First-principles data

[HISS] monoclinic ZrO2, point defect Ag_Zr, N↑ − N↓ equivalent to 1 μB at q = +2 and 0 μB at q = +1, higher-lying local minimum at q = +1 (remark: the same atoms are lower as another defect; such values missed their lab check): vertical emission energy for radiative capture of an electron by the defect in charge state +2 = 3.96 eV
[HISS] InGaZnO4 (space group P2/m), Sn on Ga's site next to a vacancy of Ga, with its cations ordered, net spin 2 μB at charge 0 and 1 μB at charge -1 (remark: one charge is never the lowest (negative U); the spin is unsure; such values missed their lab check): vertical emission energy for radiative capture of an electron by the defect in charge state 0 = 0.97 eV, vertical optical ionization energy, electron to the conduction band, initial charge state -1 = 3.59 eV, Eem^vert (h⁺ capture, initial q = -1) = 0.45 eV, vertical absorption energy for exciting a valence band electron to the defect at charge 0 = 3.07 eV
[HISS] diamond cubic Si (space group #227), C_i-Te_Si associate, spin magnetic moments of 1 and 0 μB in charge states +1 and 0, respectively (remark: such values missed their lab check): vertical emission energy for radiative capture of an electron by the defect in charge state +1 = 0.44 eV, vertical optical ionization energy, electron to the conduction band, initial charge state 0 = 0.69 eV, Eem^vert (h⁺ capture, initial q = 0) = 0.74 eV, vertical absorption energy for exciting a valence band electron to the defect at charge +1 = 0.98 eV
[r2SCAN] 4H-SiC, V_C-S_C associate, at the h site of C and the k site of C, spin moment 1 μB in charge state +3 and 0 μB in charge state +2 (remark: the pair isn't bound at some charges; such energies were too low in their lab check): vertical emission energy for radiative capture of an electron by the defect in charge state +3 = 1.80 eV, vertical absorption energy for exciting a valence band electron to the defect at charge +3 = 0.80 eV
[HSE06] HfZrO4 (space group Pc), W on Hf's site next to interstitial H, net spin 1 μB at charge 0 and 2 μB at charge -1, in a metastable form at charge 0 (remark: the host also self-traps holes; such energies were too low in their lab check): Eem^vert (h⁺ capture, initial q = -1) = 2.84 eV, vertical absorption energy for exciting a valence band electron to the defect at charge 0 = 5.04 eV
[HSE06] α-Al2O3, point defect Mo_Al, spin magnetic moments of 3 and 2 μB in charge states 0 and -1, respectively (remark: such energies were too low in their lab check): vertical emission energy for radiative capture of an electron by the defect in charge state 0 = 0.36 eV, vertical optical ionization energy, electron to the conduction band, initial charge state -1 = 2.68 eV, Eem^vert (h⁺ capture, initial q = -1) = 5.43 eV, vertical absorption energy for exciting a valence band electron to the defect at charge 0 = 7.75 eV
[r2SCAN] zinc-blende GaAs (space group F-43m), Nb on Ga's site, net spin 1 μB at charge +1 and 2 μB at charge 0 (remark: such energies were too low in their lab check): vertical emission energy for radiative capture of an electron by the defect in charge state +1 = 0.74 eV, vertical optical ionization energy, electron to the conduction band, initial charge state 0 = 0.92 eV, vertical absorption energy for exciting a valence band electron to the defect at charge +1 = 0.22 eV
[HISS] zinc-blende AlAs, point defect Al_As, spin magnetic moments of 0 and 1 μB in charge states +4 and +3, respectively (remark: one charge is never the lowest (negative U); such values missed their lab check): vertical emission energy for radiative capture of an electron by the defect in charge state +4 = 1.48 eV, vertical absorption energy for exciting a valence band electron to the defect at charge +4 = 0.90 eV
[r2SCAN] zinc-blende InP (space group #216), point defect Cr_In, spin magnetic moments of 2 and 3 μB in charge states +1 and 0, respectively (remark: may be a broken-symmetry spin state; such energies were too low in their lab check): vertical emission energy for radiative capture of an electron by the defect in charge state +1 = 0.53 eV, vertical optical ionization energy, electron to the conduction band, initial charge state 0 = 0.90 eV, Eem^vert (h⁺ capture, initial q = 0) = 0.13 eV, vertical absorption energy for exciting a valence band electron to the defect at charge +1 = 0.50 eV
[DD-r2SCAN] beta-Si3N4 (space group P63/m), Mg on Si's site next to Ti on Si's site, net spin 0 μB at charge -2 and 1 μB at charge -3 (remark: the pair isn't bound at some charges; such values missed their lab check): vertical emission energy for radiative capture of an electron by the defect in charge state -2 = 0.76 eV, vertical optical ionization energy, electron to the conduction band, initial charge state -3 = 2.32 eV, Eem^vert (h⁺ capture, initial q = -3) = 4.63 eV, vertical absorption energy for exciting a valence band electron to the defect at charge -2 = 6.19 eV
[HISS] 2H-WSe2 (space group #194), point defect V_Se, spin magnetic moments of 0 and 1 μB in charge states 0 and -1, respectively (remark: such values missed their lab check): vertical emission energy for radiative capture of an electron by the defect in charge state 0 = 0.34 eV, vertical optical ionization energy, electron to the conduction band, initial charge state -1 = 0.59 eV, Eem^vert (h⁺ capture, initial q = -1) = 0.95 eV, vertical absorption energy for exciting a valence band electron to the defect at charge 0 = 1.20 eV
[DD-r2SCAN] zircon (ZrSiO4), point defect N_O, N↑ − N↓ equivalent to 1 μB at q = +2 and 0 μB at q = +1, higher-lying local minimum at q = +2 (remark: one charge is never the lowest (negative U); the same atoms are lower as another defect; such values missed their lab check): vertical emission energy for radiative capture of an electron by the defect in charge state +2 = 4.47 eV, vertical optical ionization energy, electron to the conduction band, initial charge state +1 = 7.42 eV, Eem^vert (h⁺ capture, initial q = +1) = 0.26 eV, vertical absorption energy for exciting a valence band electron to the defect at charge +2 = 3.21 eV
[HSE06] C (space group #227), point defect W_C, spin magnetic moments of 0 and 1 μB in charge states +2 and +1, respectively (remark: such energies were too low in their lab check): vertical emission energy for radiative capture of an electron by the defect in charge state +2 = 4.02 eV, vertical absorption energy for exciting a valence band electron to the defect at charge +2 = 1.28 eV
[DD-r2SCAN] Si2N2O (space group #36), point defect Cu_Si, spin magnetic moments of 4 and 3 μB in charge states +1 and 0, respectively (remark: such values missed their lab check): vertical emission energy for radiative capture of an electron by the defect in charge state +1 = 5.60 eV, vertical optical ionization energy, electron to the conduction band, initial charge state 0 = 7.54 eV, Eem^vert (h⁺ capture, initial q = 0) = 0.51 eV, vertical absorption energy for exciting a valence band electron to the defect at charge +1 = 2.45 eV